Q: What does PBEsol give for Al<sub>4</sub>C<sub>2</sub>SSe (space group I-4, no. 82)?
A: The ΔE<sub>f</sub> is -0.5 eV/atom.

Q: What does PET-OMAD-S (machine-learned potential) give for Y<sub>3</sub>Au<sub>2</sub> (space group Cmmm, no. 65)?
A: The ΔE<sub>f</sub> is -0.7 eV/atom.

Q: What does PBEsol+DMFT give for CaCuO2 (space group P4/mmm) (+1% uniaxial strain along [100])?
A: The largest paramagnetic-state d-shell local moment at long times is 0.242 μB, the max. d-shell μ<sub>inst</sub> is 0.794 μB and the mass enhancement factor is 2.107.

Task: estimate the LDA result for ScZn2SbS3O3 (space group P1) (remark: doubtful: it includes the strain energy of another functional's geometry).
Answer: ΔE<sub>f</sub> -1.5 eV/atom

Task: estimate the r2SCAN result for MgHfZn (space group P4/nmm).
Answer: lowest zone-center optical phonon frequency (negative if imaginary) 95.44 cm⁻¹

Task: estimate the r²SCAN+D3(BJ)-ATM result for 2H-CuAlO2 (space group P63/mmc) (-1.2% biaxial strain in the (11-20) plane).
Answer: strain energy per atom 4.664 meV per atom and average in-plane stress (tensile positive) -6.462 GPa

Q: What does HSE06 give for SrMgCu2Hg2 (space group P-3m1)?
A: The volume is 22 Å3/atom.

Task: estimate the HSE06+D3(BJ) result for Ta<sub>4</sub>Se<sub>3</sub>S<sub>5</sub> (space group Cm, no. 8).
Answer: computed E<sub>gap</sub> 0.0 eV